Calculated properties

sodium oxide (Na₂O) (Pn3̄m) (under 2 GPa) was studied in HSE06@PBE, where its calculated smallest direct gap equals 2.053 eV.